Computed values

Crystal & Space group & Case & Method & Remark & Calculated lowest direct band-gap energy E_dir [eV] \\
\hline
rhombohedral YLuO3 & R3c & under uniaxial strain of +0.75% in the [11-20] direction & PBE0 & - & 6.742 \\
monoclinic TiSiN2O & Cm & - & PBE0 & - & 4.199 \\
tetragonal CdSnO2 & P4mm & - & HSE06@PBE & - & 1.475 \\
SnSi6Ge7 & R3 & - & vdW-DF2 & - & 1.189 \\
monoclinic Y6ScAlN8 & P2/m & - & LDA & doubtful: the gap is so narrow that the bands may be crossed or inverted & 0.055 \\
monoclinic zirconium molybdate & C2/c & (010) plane strained biaxially by -3% & HSE06@PBE & - & 4.779 \\
orthorhombic YSc2InN4 & Pmm2 & (001) plane strained biaxially by +2% & AM05 & - & 0.605 \\
germanium selenide & - & 2D sheet, under an in-plane biaxial strain of +0.75% & PW91 & - & 1.201 \\
trigonal LaGaTe3 & P3m1 & - & LDA+SOC & doubtful: the gap is so narrow that the bands may be crossed or inverted & 0.112 \\
Ba2ZrTiO6 & P4/mmm & - & AM05 & - & 2.005 \\
Mo4Se7S & - & 2D sheet & PW91 & - & 1.551 \\
tetragonal scandium tantalate & P-4m2 & keeping the YTaO4 lattice & HSE06 & - & 4.080 \\